DFT results

* carbon [No. 194], layered graphitic form, fully relaxed tensile deformation in the [2-1-10] direction: r2SCAN+rVV10 gap between the layers (at 37.5% tensile strain) 3.173 Å